Calculated properties

ScGeTe3 (P21/m) | r2SCAN+D4 | magnetic moment per atom 0.00 μB per atom
VMn2Co3Ge2P (Amm2), (1 0 2) face | r2SCAN | surface formation energy 1.56 J/m2
Rb3TlRe4Te10 (R3) | r2SCAN+rVV10 | modulus of elasticity in shear 10 GPa | Young's modulus (Y) 25 GPa
ZrSn2O6 (P42/mnm) | DD-r2SCANH with spin-orbit coupling | calculated band gap 5.32 eV